Computed values

We ran DD-PBE0 on HSE06 geometries on a substitutional platinum impurity at the gallium site in gallium phosphide (charge +1, spin 1, about Cs symmetry, nucleus: Ga with 4 P at 2.35 to 2.38 Å, 3.86 Å from the atom with the most spin, mean of 2 alike) (remark: the ground state is unsure) and found that its Voronoi atomic spin population ρ is 0.026 electrons.